GaN, Li-for-Ga substitution neighboring the Be interstitial, charge +1, spin 1/2, about Cs symmetry, nucleus: Ga with 4 N at 1.93 to 1.95 Å, 1.95 Å from the atom with the most spin, mean of 2 alike by HSE06 (remark: the isotropic part lacks core polarization) => principal value of A(⁶⁹Ga) closest to zero -99.4 MHz, gallium-69 hyperfine parameter along the principal axis of second-strongest coupling -102 MHz, gallium-69 hyperfine parameter along the principal axis of strongest coupling -104 MHz